DFT results

* Cr-substituted m-phase Hf0.5Zr0.5O2 (P21/c) with a Cr cation fraction of 6.25% and a compensating O-vacancy fraction of 1.56%, stress-free, Hf15Zr15Cr2O63 SQS supercell, one configuration: r²SCAN+rVV10 ECN(Cr) 5.3, mean bond distance of Cr to its bonded neighbours 1.999 angstrom, ECN(Hf) 6.7, mean bond distance of Hf to its bonded neighbours 2.124 angstrom, ECN(Zr) 6.6, mean bond distance of Zr to its bonded neighbours 2.132 angstrom
* vacancy-compensated Cr-doped Pca2₁ Hf0.5Zr0.5O2, Cr on 12.5% of cation sites and vacancies on 3.12% of O sites, stress-free, Hf14Zr14Cr4O62 SQS supercell, one configuration: r²SCAN+rVV10 ECN(Cr) 5.4, mean bond distance of Cr to its bonded neighbours 1.992 angstrom, ECN(Hf) 6.5, mean bond distance of Hf to its bonded neighbours 2.118 angstrom, ECN(Zr) 6.5, mean bond distance of Zr to its bonded neighbours 2.136 angstrom
* monoclinic (P21/c) Hf0.5Zr0.5O2 with Cr on 18.8% of the cation sites and compensating vacancies on 4.69% of the O sites, stress-free, one quasi-random Hf13Zr13Cr6O61 cell: r²SCAN+rVV10 (remark: the atoms moved further after the cell was relaxed, which leaves some stress) ECN(Cr) 5.3, mean bond distance of Cr to its bonded neighbours 1.995 angstrom, ECN(Hf) 6.5, mean bond distance of Hf to its bonded neighbours 2.116 angstrom, ECN(Zr) 6.5, mean bond distance of Zr to its bonded neighbours 2.129 angstrom